Simulation summary

compound	symmetry	system	method	calculated band gap [eV]
Cs2SrH4	I4/mmm	-	HSE06	3.85
Li2CdSiSe4	I-4, no. 82	-	HSE06	3.44
Sc2AlN3	Immm	at 2 GPa	BEEF-vdW	0.59
Na2LiAgAu2C6	C2, no. 5	-	PBEsol	1.81
BaLaAuS2Se	Cmcm	-	DD-PBE0	2.51
Cs2LaLuS4	P-3m1, no. 164	-	HSE06	3.14
Ra3SrSe4	Cmmm	on the lattice of Ra3SrS4	mBJ	2.88
Nb5Ru	P4/mmm, no. 123	uniaxial strain ε = +0.8% along [100]	HSE06	0.00